Simulation summary

Calculations on the reaction Ru(C6H6)(chd) → C12H13Ru* + H* (by C-H scission; Ru(C6H6)(chd) = (benzene)(1,3-cyclohexadiene)ruthenium) on clean Mo(110) (1.12 nm² cell) with rev-vdW-DF2//r²SCAN+rVV10 (remark: not checked against measurements) yield a reaction energy (from the separated reactants to the adsorbed products, with the surface annealed) of -4.77 eV.
Calculations on the reaction cymene* + O* → cyclo[C(C(CH3)2)CHCHC(CH3)CHCH]* + OH* on Ru(10-11) (cymene: p-cymene) with rev-vdW-DF2 (remark: not checked against measurements) yield a reaction energy (each species adsorbed separately) of 0.03 eV.